1. MoH(CO)* → MoH* + CO* on Mo(110): harmonic transition-state theory on rev-vdW-DF2 (remark: this method missed its lab check on barriers) log10 of the forward rate constant in s⁻¹ (200 °C) 6.5, log10 of the forward rate constant in s⁻¹ (300 °C) 7.7, log10 of the forward rate constant in s⁻¹ (400 °C) 8.6, log10 of the backward rate constant in s⁻¹ (300 °C, per site at unit coverages) 11.6
2. the reaction cyclo[C(CHC)CHCHCHCH]* → CHCHCHCHCCHC* on Ru(10-11): harmonic transition-state theory on rev-vdW-DF2 (remark: this method missed its lab check on barriers) log10 of the forward rate constant in s⁻¹ (200 °C) 5.0, log10 of the forward rate constant in s⁻¹ (300 °C) 6.3, log10 of the forward rate constant in s⁻¹ (400 °C) 7.3, log10 of the backward rate constant in s⁻¹ (300 °C) 7.0